Simulation summary

heazlewoodite (nickel subsulfide), (0001) face, 9.3 Å thick film; MACE-MPA-0 (machine-learned potential); E$_{surf}$ 1.17 J/m2